| crystal | symmetry | functional | result | observed |
|---|---|---|---|---|
| HgCl2 | R-3m, No. 166 | DFT-HSE06 | computed bandgap energy 3.30 eV | HgCl2 (Pnma): band gap 4.4 eV |
| LiNdTi2O6 | Pbcm | DFT-r2SCAN | cell volume per atom 11.2 Å³ per atom | - |
| KBi(IO3)4 | Pnc2, No. 30 | r²SCAN+rVV10 | cell volume per atom 15.2 Å³ per atom | - |
| LiPd4InSi | P4/mmm, No. 123 | DFT-PBEsol | ρ_ph(300 K) along the most conductive axis 4.58 μΩ cm; ratio of the resistivity along the least conductive direction to that along the most conductive 1.96; resistivity due to phonon scattering at 77 K, calculated with Ziman's formula 1.12 μΩ cm; phonon-limited TCR at 300 K 0.37 % per K; electron momentum relaxation time at 300 K (Drude model) 23.4 fs; plasma frequency (PBEsol) 5.55 eV | - |
| Tl2Pb2O3 | I213, No. 199 | r²SCAN+rVV10 | calculated density 8.82 g/cm3; decomposition energy (negative if stable) 80 meV per atom; atomization energy per atom 3.72 eV per atom | - |
| C14 YMg2 | P63/mmc | DFT-PBEsol | logarithmic average phonon frequency ω_log 12.0 meV; London penetration depth λ_L in the clean limit 75 nm; clean-limit coherence length 460 nm; twice the first moment of the Eliashberg function α²F(ω) 109 meV² | - |
| Th2Pd2P | I4/mmm | r²SCAN+rVV10 | calculated density 10.42 g/cm3; decomposition energy (negative if stable) 25 meV per atom; atomization energy per atom 6.24 eV per atom; N(E_F) 0.44 per eV per atom | - |
| Cd5Zr2Se4Cl10 | P2, No. 3 | r²SCAN+rVV10 | calculated density 4.04 g/cm3; decomposition energy (negative if stable) 23 meV per atom; atomization energy per atom 3.51 eV per atom | - |
| Zr3Ru | P4/mmm, No. 123 | DFT-PBE | transport spin polarization (negative if minority spins dominate) 0.0 % | - |
| Nb3TcB2As2 | P3m1 | DFT-r2SCAN | calculated density 7.86 g/cm3; decomposition energy (negative if stable) 83 meV per atom | - |
| NaBiTi2O6 | R3, No. 146 | DD-r²SCANH with spin-orbit coupling | DD-r2SCANH minimum direct gap minus fundamental gap 0.07 eV | - |
| ScAl3C3 | R3m, No. 160 | r²SCAN+rVV10 | calculated density 3.31 g/cm3; atomization energy per atom 5.99 eV per atom | - |